a mean-field microkinetic model on r²SCAN+rVV10//rev-vdW-DF2 (worse than guessing on published processes) gives thermal ABC-type ALD of Al3Ta (A = TaBr5, B = AlCl3, C = H2) on Al-terminated Al3Ta(110) (doses: 10 Pa for 2 s then 100 Pa for 10 s then 100 Pa for 10 s, with 5 s purges) (remark: this model missed its lab check; saturation is unsure, as dense layers rebuild the surface; no growth of Al3Ta; that may be false, as this functional puts deposition too far uphill) a net Al growth per cycle (300 °C) of 0.00 atoms/nm², a net Ta growth per cycle (300 °C) of 0.00 atoms/nm², a net Al growth per cycle (400 °C) of 0.00 atoms/nm² and a net Ta growth per cycle (400 °C) of 0.00 atoms/nm².
a mean-field microkinetic model on r²SCAN+rVV10//rev-vdW-DF2 (worse than guessing on published processes) gives thermal ALD of RuAl on Al-terminated RuAl(100) from Ru(Me-amd)2(CO)2, then AlH3(N(CH3)3) (doses: 10 Pa for 2 s then 100 Pa for 10 s, with 5 s purges, Me-amd: N,N'-dimethylacetamidinate) (remark: this model missed its lab check; depends on steps whose barriers are unknown; growth from the precursor alone may be false; the precursor already loosens a ligand as it lands; the model has no sink for the precursor's carbon, so any that stays limits growth; some by-products' volatility is assumed; unlimited, CVD-like growth from an endless supply of gas, off the film's composition, with solid C favoured; the co-reactant alone keeps depositing its own metal) a net Al growth per cycle (400 °C) of 1600 atoms/nm² and a net Ru growth per cycle (400 °C) of 0.16 atoms/nm².
a mean-field microkinetic model on r²SCAN+rVV10//rev-vdW-DF2 (worse than guessing on published processes) gives thermal ALD of CuAl2 on Al-terminated θ-CuAl2(001) from Cu(acac)2, then Al(N(CH3)2)3, then H2 (doses: 10 Pa for 2 s then 100 Pa for 10 s then 100 Pa for 10 s, with 5 s purges, acac: acetylacetonate) (remark: this model missed its lab check; the precursor already loosens a ligand as it lands; the model has no sink for the precursor's carbon, so any that stays limits growth; saturation is unsure, as dense layers rebuild the surface; no growth of CuAl2, with solid Al2O3 favoured; that may be false, as this functional puts deposition too far uphill; the co-reactant alone keeps depositing its own metal) a net Al growth per cycle (200 °C) of 0.00 atoms/nm² and a net Cu growth per cycle (200 °C) of 0.00 atoms/nm².
a mean-field microkinetic model on RPBE//rev-vdW-DF2 (worse than guessing on published processes) gives the TiI4/AlH(CH3)2 thermal ALD process for TiAl on Al-terminated γ-TiAl(110) (doses: 10 Pa for 2 s then 100 Pa for 10 s, with 5 s purges) (remark: this model missed its lab check; some by-products' volatility is assumed; saturation is unsure, as dense layers rebuild the surface; no growth of TiAl, with solid TiH2 favoured; that may be false, as this functional puts deposition too far uphill) a net Al growth per cycle (200 °C) of 0.15 atoms/nm² and a net Ti growth per cycle (200 °C) of 0.073 atoms/nm².
a mean-field microkinetic model on optB88-vdW//rev-vdW-DF2 (worse than guessing on published processes) predicts that thermal ABC-type ALD of Al3Ti (A = TiBr4, B = Al(CH3)3, C = H2) on Al-terminated Al3Ti(110) (doses: 10 Pa for 2 s then 100 Pa for 10 s then 100 Pa for 10 s, with 5 s purges) (remark: this model missed its lab check; saturation is unsure, as dense layers rebuild the surface; growth, with solid C favoured; the co-reactant alone keeps depositing its own metal; may be a numerical spike) has a net Al growth per cycle (400 °C) of 0.91 atoms/nm² and a net Ti growth per cycle (400 °C) of 0.29 atoms/nm².
a mean-field microkinetic model on rev-vdW-DF2 (worse than guessing on published processes) predicts that thermal ALD of RhAl on Al/Rh-terminated RhAl(110) from Rh(CH2CHCH2)3, then Al(CH3CH(CH2)CH3)3 (doses: 10 Pa for 2 s then 100 Pa for 10 s, with 5 s purges) (remark: this model missed its lab check; the model has no sink for the precursor's carbon, so any that stays limits growth; no growth of RhAl, with solid C favoured; that may be false, as this functional puts deposition too far uphill; the co-reactant alone keeps depositing its own metal; not yet steady) has a net Al growth per cycle (200 °C) of 0.36 atoms/nm² and a net Rh growth per cycle (200 °C) of 0.025 atoms/nm².
a mean-field microkinetic model on RPBE//rev-vdW-DF2 (worse than guessing on published processes) predicts that thermal ALD of IrAl with Ir(acac)(CO)2 as the iridium precursor, followed by AlCl3 and finally H2, on the Al/Ir termination of IrAl(110) (doses: 10 Pa for 2 s then 100 Pa for 10 s then 100 Pa for 10 s, with 5 s purges, acac: acetylacetonate) (remark: this model missed its lab check; growth from the precursor alone may be false; the model has no sink for the precursor's carbon, so any that stays limits growth; no growth of IrAl, with solid Al2O3 favoured; that may be false, as this functional puts deposition too far uphill; not yet steady) has a net Al growth per cycle (100 °C) of 0.00 atoms/nm² and a net Ir growth per cycle (100 °C) of 0.0054 atoms/nm².
a mean-field microkinetic model on optB88-vdW//rev-vdW-DF2 (worse than guessing on published processes) gives thermal ALD of CoAl on Al/Co-terminated CoAl(110) from Co(EtCp)2, then Al(N(CH3)2)3, then H2 (doses: 10 Pa for 2 s then 100 Pa for 10 s then 100 Pa for 10 s, with 5 s purges) (remark: this model missed its lab check; the model has no sink for the precursor's carbon, so any that stays limits growth; the cycles deposit an excess of the co-reactant's metal, with solid C favoured; not yet steady) a net Al growth per cycle (300 °C) of 1.5 atoms/nm² and a net Co growth per cycle (300 °C) of 0.00 atoms/nm².
a mean-field microkinetic model on rev-vdW-DF2 (worse than guessing on published processes) gives thermal ALD of NiAl on Al/Ni-terminated NiAl(110) from Ni(tmeda)Cl2, then AlH(CH3)2 (doses: 10 Pa for 2 s then 100 Pa for 10 s, with 5 s purges, tmeda: tetramethylethylenediamine) (remark: this model missed its lab check; the model has no sink for the precursor's carbon, so any that stays limits growth; saturation is unsure, as dense layers rebuild the surface; the cycles deposit an excess of the co-reactant's metal, with solid C favoured; the co-reactant alone keeps depositing its own metal) a net Al growth per cycle (400 °C) of 1300 atoms/nm² and a net Ni growth per cycle (400 °C) of 0.00 atoms/nm².
a mean-field microkinetic model on r²SCAN+rVV10//rev-vdW-DF2 (worse than guessing on published processes) predicts that thermal ALD of Al3Sc on Al/Sc-terminated Al3Sc(111) from Sc(Me-amd)Cp2, then Al(CH3)3, then H2 (doses: 10 Pa for 2 s then 100 Pa for 10 s then 100 Pa for 10 s, with 5 s purges, Me-amd: N,N'-dimethylacetamidinate) (remark: this model missed its lab check; the model has no sink for the precursor's carbon, so any that stays limits growth; saturation is unsure, as dense layers rebuild the surface; no growth of Al3Sc, with solid ScN favoured; that may be false, as this functional puts deposition too far uphill; not yet steady) has a net Al growth per cycle (100 °C) of 0.00 atoms/nm² and a net Sc growth per cycle (100 °C) of 0.00 atoms/nm².